tetragonal CuScTe2 (space group I-42d) was studied in SevenNet-0 (machine-learned potential), where its volume equals 31.4 Å³ per atom.

rhombohedral Co5In2Ni (space group R3m) (-1% biaxial strain in the (10-10) plane) was studied in PET-OMat-S (machine-learned potential), where its volume equals 13.7 Å³ per atom.

rhombohedral RbBr3 (space group R-3m) was studied in r2SCAN, where its volume equals 52.6 Å³ per atom.

orthorhombic Co4PtPdNi2 (space group Cmmm) (at 10 GPa) was studied in PBEsol, where its volume equals 11.2 Å³ per atom.